Calculations on ZrCl4 adsorbed on amorphous Si3N4 with 4.3 F and 4.3 NH per nm² (associative (non-dissociative) adsorption at 0.86 nm⁻²) with RPBE-D3//r²SCAN+rVV10 (remark: not checked against measurements; one small patch, and a learned potential made the glass; the surface is metastable, as it has a lower form) yield an adsorbate binding energy E_b (more negative = stronger binding) of -0.87 eV.
With RPBE//rev-vdW-DF2, we obtain for Mo(C6H6)2 adsorbed on Si-terminated tetragonal MoSi2(112) precovered with 3.6 N(CH3)2 per nm² (1.65 nm² cell) (remark: the same calculation in rev-vdW-DF2 missed its lab check on clean surfaces) an adsorption energy ΔE_ads (exothermic negative) of 0.69 eV and an E_ads − E_ads(clean surface), positive if weaker of 0.52 eV.
Calculations on AlCl3 adsorbed on Al/Ni-terminated NiAl(110) precovered with 3.0 ethylcyclopentadienyl groups per square nanometre (simulation cell of 1.64 nm² in the surface plane) with optB88-vdW//rev-vdW-DF2 (remark: the same calculation in rev-vdW-DF2 missed its lab check on clean surfaces) yield an adsorption energy ΔE_ads (exothermic negative) of -1.48 eV.
With optB88-vdW//rev-vdW-DF2, we obtain for AlCl3 adsorbed on Al-terminated γ-TiAl(110) precovered with 17.5 Al per nm² (1.37 nm² cell) (remark: the same calculation in rev-vdW-DF2 missed its lab check on clean surfaces) an adsorption energy ΔE_ads (exothermic negative) of -1.58 eV and an E_ads − E_ads(clean surface), positive if weaker of 0.42 eV.
With rev-vdW-DF2, we obtain for Rh(acac)(cod) adsorbed on Rh(211) precovered with 1.1 acac per nm² (1.78 nm² cell, acac: acetylacetonate, cod: 1,5-cyclooctadiene) (remark: this method missed its lab check on clean surfaces) an adsorption energy ΔE_ads (exothermic negative) of -3.48 eV and an E_ads − E_ads(clean surface), positive if weaker of 0.03 eV.
Calculations on H2 on the methylcyclopentadienyl-modified Ru(0001) slab (initial MeCp surface density 2.5 per nm²) (simulation cell of 1.59 nm² in the surface plane) with optB88-vdW//rev-vdW-DF2 (remark: the same calculation in rev-vdW-DF2 missed its lab check on clean surfaces; an adsorbed state may be short-lived) yield an adsorption energy ΔE_ads (exothermic negative) of -0.27 eV.
With r²SCAN+rVV10, we obtain for O2 adsorbed on hydroxylated monoclinic ZrO2(001), with 7.5 bridging OH per nm² (coverage 0.93 per nm², intact) (remark: not checked against measurements) an adsorbate binding energy E_b (more negative = stronger binding) of -0.22 eV.
With rev-vdW-DF2, we obtain for SiHCl3 adsorbed on Si-terminated CoSi2(111) precovered with 2.7 Me-amd per nm² (1.49 nm² cell, Me-amd: N,N'-dimethylacetamidinate) (remark: this method missed its lab check on clean surfaces; the layer has a lower arrangement that the search missed) an adsorption energy ΔE_ads (exothermic negative) of -0.42 eV.